{"formula": "InGaZnO₄ (amorphous, quench rate = 3 K/ps)", "case": "O atom (bonded to 1 In, 1 Ga and 1 Zn; 2.94 Å from the defect) at an O vacancy (charge 0; the missing O was bonded to 2 Ga and 1 Zn; nearest metals Zn at 1.4 Å, Ga at 1.6 Å, Ga at 2.6 Å, Ga at 3.2 Å and Zn at 3.5 Å)", "xc": "r2SCAN", "remark": "such values missed their lab check; a learned potential made the glass; the sign means little, as η is near 1", "¹⁷O quadrupolar coupling constant C_Q [MHz]": -4.54, "electric field gradient asymmetry parameter": 0.99}
{"formula": "Ca and Ta co-doped wurtzite GaN (16.7% and 8.33% of cation sites, respectively)", "case": "zero stress, one Ga₃₆Ca₈Ta₄N₄₈ SQS supercell, coherent switching path through the planar layered-hexagonal structure", "xc": "LDA", "remark": "not checked against measurements", "switching barrier Eb [meV per formula unit]": 299.3, "E_reversed − E_initial (dopants fixed in place) [meV per formula unit]": 15.7, "half the switched polarization along c [μC/cm2]": 125.0}
{"formula": "reaction CH₂C(O)CCO* + O* → CHC(O)CCO* + OH* on the Ir(211) surface", "xc": "optB88-vdW//rev-vdW-DF2", "remark": "not checked against measurements", "surface reaction energy ΔE, each adsorbate in its own cell [eV]": 0.24}
{"formula": "[Cu(OH)₂]⁻(aq)", "case": "linear coordination, spin singlet", "xc": "ωB97M-V/SMD//B3LYP-D4 with 12 explicit outer waters", "mean IAO-derived total charge carried by the outer-shell waters [e]": -0.39}
{"formula": "neutral Li atom interacting with a neutral K atom in vacuum", "case": "head-on approach along the lowest potential curve found, at the stated c.m. energy", "xc": "scalar-relativistic CCSD(T)", "remark": "not checked against measurements", "classical turning point at 1000 eV [Å]": 0.2439, "classical turning point at 3000 eV [Å]": 0.1283}
{"formula": "Co", "sg": "Fm-3m, #225", "case": "decohesion between adjacent (111) planes, cut across the 2.00 Å interlayer gap", "xc": "PBEsol", "traction at a rigid opening displacement of 0.15 Å [GPa]": 20.1, "traction at a rigid opening displacement of 0.3 Å [GPa]": 30.6, "traction at a rigid opening displacement of 0.45 Å [GPa]": 35.2, "traction at a rigid opening displacement of 0.55 Å [GPa]": 35.9, "traction at a rigid opening displacement of 0.6 Å [GPa]": 35.7, "traction at a rigid opening displacement of 0.8 Å [GPa]": 32.7}
{"formula": "Si2N2O", "sg": "Cmc21", "case": "Al on Si's site next to a vacancy of O, charge 0, spin 1/2, about C1 symmetry, nucleus: Si with 1 O at 1.62 Å and 3 N at 1.72 to 1.74 Å, 3.02 Å from the atom with the most spin", "xc": "DD-PBE0 on HSE06 geometries", "remark": "this charge is never the stable one; the isotropic part lacks core polarization", "isotropic hyperfine constant a(²⁹Si) [MHz]": -11.8, "²⁹Si dipolar hyperfine coupling T (A∥ = a_iso + 2T) [MHz]": -1.33}
{"formula": "electron-attachment-induced fragmentation of vapor-phase SnF₃Cl into SnF₂Cl⁻ and neutral F", "xc": "ωB97M-V//ωB97X-D3(BJ)", "remark": "not checked against measurements", "thermochemical threshold at 0 K [eV]": 0.44}
{"formula": "wurtzite ZnO with Ti on 4.17% of the cation sites and compensating vacancies on 4.17% of the cation sites", "case": "stress-free, one quasi-random Zn44Ti2O48 cell", "xc": "r2SCAN", "remark": "not checked against measurements", "√(C33^D/ρ) [km s⁻¹]": 6.08}
{"formula": "a-InGaZnO (In:Ga:Zn = 1:1:4)", "case": "Zn atom (neighbours O at 1.90, 2.00, 2.01, 2.10 and 2.49 Å; nearest metal Zn at 2.77 Å; 4.0 Å from the defect) at an O vacancy (charge +1; the missing O was bonded to 2 Ga and 1 Zn; nearest metals Ga at 1.6 Å, Zn at 1.8 Å, Ga at 2.0 Å, Ga at 3.3 Å and Ga at 3.4 Å)", "xc": "r2SCAN", "remark": "a learned potential made the glass; it may ionize in a larger cell; this form is never the stable one in HSE06", "integrated s spin density within the atom's PAW sphere [electrons]": 0.005, "p spin population ρp inside the atom's PAW sphere [electrons]": 0.003, "d-projected spin population within the atomic PAW sphere [electrons]": 0.000}
{"formula": "neutral Ge atom interacting with a neutral Os atom in vacuum", "case": "head-on approach along the lowest potential curve found, at the stated c.m. energy", "xc": "scalar-relativistic ωB97M-V", "remark": "not checked against measurements", "classical turning point at 300 eV [Å]": 0.895, "classical turning point at 1000 eV [Å]": 0.668, "classical turning point at 3000 eV [Å]": 0.4942}
{"formula": "zinc-blende AsGa", "case": "O atom occupying an As lattice site (OAs), ground-state structure at each charge state q", "xc": "r2SCAN", "V_rel (q = +1, EF = VBM) [Å^3]": -13.3, "charge-state +1 relaxation volume, Fermi level pinned to the conduction band edge [Å^3]": 4.4, "gradient of formation energy against tensile biaxial strain, (001) plane, charge +1, p-type limit (EF at VBM) [meV/%]": 69, "minimum ∂E_form/∂ε over orientations, uniaxial tension along [110] with lateral relaxation, charge state +1, Fermi level at Ev [meV/%]": -2, "strain coefficient of the formation energy (tension positive) for uniaxial loading along [110] with free lateral relaxation, most positive over orientations, charge +1, Fermi level at EV [meV/%]": 69}
{"formula": "hydroxylated m-HfO₂(-111) (2.3 terminal OH nm⁻², 2.3 bridging OH nm⁻²)", "case": "reaction O-MoF5* + H2O → O-MoF4(OH)* + HF (co-reactant's ligand exchange; following O-H* + MoF6 → O-MoF5* + HF; the grafted Mo is bonded to two O of the surface), 1.31 nm² slab cell", "xc": "RPBE//r2SCAN+rVV10", "remark": "not checked against measurements; the reference surface relaxed to a lower form", "reactant adsorption energy (negative if bound) [eV]": -0.83, "ΔE_rxn from the separated reactants to the separated products [eV]": 0.35, "energy of reaction from isolated reactants to isolated products, at the best site identified [eV]": 0.54, "reaction energy from separated reactants to adsorbed products, before desorption [eV]": -0.06, "ΔE_des of the gaseous product [eV]": 0.41}
{"formula": "Ni at the Σ3(112)[1-10] symmetric tilt GB in fcc Cu", "case": "occupying Cu lattice sites, 1.6 solutes per nm²", "xc": "r2SCAN", "remark": "the solute's site lies off the boundary plane", "minimum Ni-Cu internuclear distance [Å]": 2.40, "Bader charge on the nickel solute [e]": -0.11, "extra boundary-normal displacement of the grains compared with the clean boundary (positive = expansion) [Å]": -0.01}
{"formula": "the reaction Al(CH3)F* → Al(CH3)* + F* on Al/Ir-terminated IrAl(110)", "xc": "harmonic transition-state theory on optB88-vdW//rev-vdW-DF2", "remark": "the same calculation in rev-vdW-DF2 missed its lab check on barriers", "log₁₀ of the forward rate constant kf (s⁻¹) at 200 °C": 4.2, "log₁₀ of the forward rate constant kf (s⁻¹) at 300 °C": 5.8, "log₁₀ of the forward rate constant kf (s⁻¹) at 400 °C": 6.9, "log10 of the reverse reaction rate per site in s⁻¹ at unit coverages and 300 °C": 11.9}
{"formula": "free-standing (011) slab of monoclinic (P21/c) ZrO₂ with 8 cation layers", "case": "εxx = εyy = +1.5%, clean slab", "xc": "r2SCAN+rVV10", "remark": "this method missed its lab check", "percent change in the distance between cation planes 1 and 2 with respect to the bulk (counting inward from each surface and averaging the two) [%]": -19.5, "percent change in the distance between cation planes 2 and 3 with respect to the bulk (counting inward from each surface and averaging the two) [%]": 7.3, "percent change in the distance between cation planes 3 and 4 with respect to the bulk (counting inward from each surface and averaging the two) [%]": -4.1, "percent change in the distance between cation planes 4 and 5 with respect to the bulk (counting inward from each surface and averaging the two) [%]": 2.3}
{"formula": "amorphous Al2O3 with 7.2 OH per nm²", "case": "surface O atom (bonded to 3 Al, and to Ti of the adsorbate; 1.8 Å below the adsorbate-free surface's top heavy atom) beside intact adsorbed TiF4, coverage 0.90 per nm²", "xc": "PBEsol ΔSCF on r2SCAN+rVV10 geometries", "remark": "its lab check passed, but had no case like this; one small patch, and a learned potential made the glass; the surface is metastable, as it has a lower form; partly dissociated, with a bond stretched by over 18%; a bond of the surface opens", "O 1s XPS peak position on a binding-energy scale zeroed at the adsorbate-free surface's vacuum level and calibrated with one measured line [eV]": 535.99, "O 1s CLS relative to the substrate component [eV]": -0.05}
{"formula": "TiSi2", "sg": "Fddd", "case": "Ag migration by the vacancy mechanism, on Ti's site, paired with a vacancy of Ti, axes a < b < c", "xc": "PBEsol on r2SCAN geometries", "remark": "not checked against measurements; an upper bound; activation energies built on it missed their lab check", "barrier to long-range 3D migration [eV]": 4.24, "peak energy of the highest impurity–vacancy exchange step, measured from the most strongly bound impurity–vacancy pair [eV]": 3.73}
{"formula": "short-circuited VN(111)/Pca2_1-ZrO₂(001)/VN(111) heterostructure with each electrode terminated by its V plane", "case": "8-cation-layer single-domain film, rock-salt VN electrodes strained to match it, atomically abrupt interfaces, polarization relative to the cubic fluorite phase, layers counted from the interface at the tail of the polarization vector", "xc": "r2SCAN+rVV10", "remark": "not checked against measurements; the electrode is strained by up to 5.0%", "layer-resolved density of states at EF for cation layer 1 [per eV per cation]": 0.087, "layer-resolved density of states at EF for cation layer 2 [per eV per cation]": 0.0057, "layer-resolved density of states at EF for cation layer 3 [per eV per cation]": 0.00053, "layer-resolved density of states at EF for cation layer 4 [per eV per cation]": 4.2e-05, "layer-resolved density of states at EF for cation layer 5 [per eV per cation]": 5.7e-05, "layer-resolved density of states at EF for cation layer 6 [per eV per cation]": 0.00066}
{"formula": "gaseous IrF2Cl2", "case": "name: dichlorodifluoroiridium", "xc": "ωB97M-V without VV10//ωB97X-D3(BJ)", "net dipole moment [D]": 0.00}
{"formula": "Ru(OH)* dissociation to RuO* + H* at the (10-11) surface of ruthenium", "xc": "harmonic transition-state theory on r2SCAN+rVV10//rev-vdW-DF2", "remark": "the same calculation in rev-vdW-DF2 missed its lab check on barriers; a much lower path may exist", "log₁₀ of the forward rate constant kf (s⁻¹) at 200 °C": -0.7, "log₁₀ of the forward rate constant kf (s⁻¹) at 300 °C": 1.5, "log₁₀ of the forward rate constant kf (s⁻¹) at 400 °C": 3.0, "log10 of the reverse reaction rate per site in s⁻¹ at unit coverages and 300 °C": 0.3}
{"formula": "amorphous SiO₂ with 4.1 OH/nm²", "case": "reaction OH* + triazole → C2H2N3* + H2O (triazole = 1,2,4-triazole), A = 1.45 nm², P = 10 Pa", "xc": "transition-state theory on optB88-vdW//r2SCAN+rVV10", "remark": "r2SCAN+rVV10 missed its lab check on sticking probabilities; one patch of a glass that a learned potential made; the slab has a lower form", "Arrhenius activation energy of the reaction from the adsorbed state at 250 °C [eV]": 1.42, "log10(k/s⁻¹) from the adsorbed state at 250 °C": -2.3, "log10 kr (reverse reaction, kr in s⁻¹) at 250 °C": 6.5, "decadic logarithm of the reaction probability per incident molecule at 250 °C": -7.7}
{"formula": "O-terminated TiN(111) with 1 ML O on the sites of the next N layer and H on 1/3 of the O atoms", "case": "MoCl5 adsorbed on a full inhibitor layer of trimethoxy(propyl)silane (bound by Si(nPr)(OMe)3 + H* → SiC5H13O2* + CH4O; 1.8 per nm²), lateral cell area: 1.62 nm²", "xc": "r2SCAN+rVV10", "remark": "the adsorbed precursor is ionized, so this holds only at about one per cell", "shortest distance from the molecule's Cl to an inhibitor's H [Å]": 2.57, "height of the precursor Mo atom above the topmost heavy atom of the undisturbed layer [Å]": -0.6, "total Bader charge of the adsorbed molecule [e]": -0.85}
{"formula": "a-InGaZnO (In:Ga:Zn = 2:2:1)", "case": "O atom (bonded to 3 In and 1 Zn at 2.12 to 2.34 Å), quenched structure 2, no defects", "xc": "HSE06 on r2SCAN geometries", "remark": "such values missed their lab check; a learned potential made the glass", "¹⁷O quadrupolar coupling constant C_Q [MHz]": -2.86}